K2CaTe2 (space group I4_1/acd)
functional: r²SCAN+rVV10
magnetization M: 0.00 μB per atom

Sc3ZnAl7Ge (space group Cmcm)
functional: DFT-r2SCAN
density: 3.73 g cm⁻³
ΔE vs. competing phases: 23 meV/atom
total density of states (TDOS) at EF: 0.28 per eV per atom

Ge5Te4Se (space group R3m), temperature: 600, bands: hse06, carriers: electrons, doping: 19
functional: AMSET without the carriers' screening of phonons (r²SCAN's bands fitted to HSE06's, with spin-orbit coupling)
ratio of POP to total scattering rate for electrons in the pristine crystal at T = 600 K: 73 %
inverse electron lifetime due to polar phonons in the impurity-free crystal at 600 K: 31.5 per ps
σ (AMSET, ne = 10¹⁹ cm⁻³, T = 600 K): 309 S/cm
n-type Seebeck coefficient S (10¹⁹ cm⁻³, 600 K, AMSET): -314 μV K⁻¹

MgIrB (space group P6222)
functional: r²SCAN, for the best-conducting or the mean polarisation
remark: above a zero of ε1 at 0.23 eV that is too damped to count
energy of the first plasmon for the polarisation of highest conductivity or averaged over polarisations: 20.88 eV

RuAl2 (space group P63/mmc)
functional: HSE06+D3
volume: 15.3 Å³ per atom

NbVTe2Cl6O2F8 (space group Cm)
functional: at 0 K, r²SCAN+rVV10
largest component of the clamped Pockels tensor: 15.17 pm/V
maximum n³r (clamped): 85.1 pm/V
n³r^S/ε in the optimum orientation (ε ∥ applied field): 11.78 pm/V

Mg2ZnN2 (space group I4/mmm)
functional: r²SCANh
electronic dielectric constant: 5.73
frequency of the lowest-lying optic mode at the zone centre: 167 cm^-1
highest zone-centre vibrational frequency including the LO shift: 840 cm^-1

Hg2WO4 (space group P2_1/c)
functional: DFT-HSE06
ΔHf: -1.35 eV atom⁻¹
lab value: Hg2WO4 (phase not stated): formation enthalpy -958 kJ/mol (298 K)

(101) Zn2TiGeN4 surface (space group I-4)
functional: DFT-r2SCAN
remark: may be polar
specific surface energy: 2.28 J m⁻²

half-Heusler LiCaP
functional: DFT-r2SCAN
volume: 22.8 Å³ per atom

Bi2In2Te5 (space group P-3m1)
functional: G0W0 from r²SCAN
G0W0 electron lifetime at 2 eV: 6.1 fs
inelastic mean free path of electrons at 2 eV from one-shot GW: 2.4 nm
inelastic mean free path of electrons at 5 eV from one-shot GW: 1.3 nm
quasihole lifetime at 2 eV from one-shot GW: 8.8 fs
hole λ_inel (2 eV, G₀W₀): 4.4 nm

ScAlO3 (space group P63cm), temperature: 300, grain: 20
functional: DFT-r2SCAN
phonon thermal conductivity κph in the direction where it is highest, from the Boltzmann equation with r2SCAN at 300 K: 18.11 W/m·K
Tr(κL)/3 of the isotopically pure material at 300 K (BTE, r2SCAN functional): 17.46 W/m·K
four-phonon scattering rate of heat-carrying phonons normalized to their total rate at 300 K (Boltzmann equation, r2SCAN functional): 4.0 %
thermal-conductivity-weighted median phonon mean free path at 300 K from r2SCAN BTE calculations: 61.0 nm
κph,a (300 K, r2SCAN BTE): 17.10 W/m·K
κ_lat,b (300 K, BTE, r2SCAN): 17.10 W/m·K

NaLuF4 (space group P-3)
functional: DFT-HSE06
calculated minimum direct band gap: 9.41 eV

perovskite CaFeO3 (space group Pnma)
functional: r²SCAN+U
magnetization M: 0.80 μB per atom

Fe8OsAl6Si9 (space group P-1)
functional: DFT-r2SCAN
bulk modulus K: 169 GPa

BaTiO(BO3)F (space group P1)
functional: DFT-r2SCAN
static dielectric constant: 10.1

CsGeSbS4 (space group P2_1)
functional: r²SCAN+rVV10
bulk modulus K: 18 GPa

CaPd3O4 (space group Pm-3n), temperature: 300
functional: Boltzmann equation in PET-MAD, on a structure that the potential relaxed and DFT didn't
MLIP-BTE fraction of phonon thermal conductivity arising from intermode tunneling at 300 K: 4.16 %
fraction of the scattering of heat-carrying phonons arising from four-phonon (4ph) processes at 300 K in a Boltzmann transport calculation with a machine learning interatomic potential (MLIP): 9.5 %
phonon mean-free-path at a normalised accumulated thermal conductivity of 0.5 at 300 K (Peierls–Boltzmann equation, ML interatomic potential): 33.8 nm
lattice thermal conductivity along the a axis at 300 K from the Boltzmann transport equation with a machine learning interatomic potential: 11.14 W/m·K
MLIP-based phonon thermal conductivity in the b direction at 300 K from Boltzmann transport theory: 11.14 W/m·K
lattice thermal conductivity κL in the c direction at 300 K from the phonon BTE with a machine learning interatomic potential: 11.14 W/m·K

Ge3Se2 (space group P-3m1)
functional: DFT-HSE06
density: 4.98 g cm⁻³
ΔE vs. competing phases: 114 meV/atom

LaTiRuO6 (space group P6_322)
functional: r²SCAN+U
site magnetic moment (max.): 1.60 Bohr magnetons
μ0M: 0.00 T
E(lowest non-FM order) − E(FM): -9 meV per magnetic atom

HfB4 (space group P4/mbm)
functional: DFT-PBEsol
shear modulus μ: 90 GPa
Young's modulus: 237 GPa

NdSbSe (space group Pnma)
functional: DFT-HSE06
remark: 4f levels left out
calculated bandgap energy: 0.41 eV

BeSiS3 (space group I-42d), bands: hse06, direction: fastest, kelvin: 300, field: 20, length: 50
functional: ensemble Monte Carlo (on r²SCAN's valleys corrected by HSE06)
electron peak velocity v_peak: 1.01 10⁷ cm/s
field required for 90% of maximum electron velocity: 66 kV/cm
drop in electron drift velocity from its peak to its value at twice the peak field: 12 %
electron drift velocity vd at E = 20 kV/cm: 0.53 10⁷ cm/s
ensemble-averaged electron energy at a field strength of 20 kV/cm: 0.057 eV
transient electron drift velocity averaged over the initial 50 nm at 20 kV/cm: 0.45 10⁷ cm/s

Cs3WMoN5 (space group R3c)
functional: DFT-HSE06
ΔHf: -0.44 eV atom⁻¹

Sr3Ru2Sb4O18 (space group P-31m)
functional: DFT-HSE06
calculated bandgap energy: 2.48 eV

Zr6N5 (space group P4/mmm)
functional: anisotropic Eliashberg theory in r²SCAN
anisotropic Migdal–Eliashberg critical temperature Tc calculated with r²SCAN: 22.0 K

ScTi3B6 (space group Amm2)
functional: DFT-r2SCAN
volume: 9.8 Å³ per atom

(221) OsGeSi surface (space group Cmce)
functional: DFT-r2SCAN
specific surface energy: 1.69 J m⁻²

cuspidine-type Gd4Ga2O9
functional: DFT-HSE06
calculated bandgap energy: 5.23 eV

Se8S (space group C2)
functional: r²SCAN's bands fitted to HSE06's (with spin-orbit coupling)
Eg of the adopted band structure in HSE06 with spin-orbit interaction: 1.69 eV

(100) Cs2Nb(O2)F5 surface (space group Fmm2)
functional: r²SCAN+rVV10
specific surface energy: 0.09 J m⁻²

PdAu3H (space group R-3m)
functional: DFT-r2SCAN
rms Fermi velocity: 11.28 10⁵ m/s
ħω_p,a: 7.88 eV
plasma frequency along the b axis: 7.88 eV
intraband plasma frequency for c-axis polarisation: 7.21 eV